Computed values

| Compound | Space group | Functional | Width of the photon-energy range with hyperbolic dispersion [eV] | Interband ε_2 averaged over 800–2500 nm |
|---|---|---|---|---|
| Ba2Pt4AgZn3 | P-4m2 | r²SCAN | 0.00 | 34 |
| La2Pd4GaAl | P-3m1 | r²SCAN | 0.00 | 28 |
| AuZn11In | C2/m | r²SCAN | 0.00 | 90 |
| YPd2Zn4 | P42/mnm | r²SCAN | 0.00 | 38 |
| Ca3Zn3In | C2/m | r²SCAN | 0.00 | 40 |
| LaPtIn4 | Cmcm | r²SCAN | 0.00 | 43 |
| MgZrNi | Cmcm | r²SCAN | 0.00 | 38 |
| Zr6Bi2Te | Amm2 | r²SCAN | 0.00 | 36 |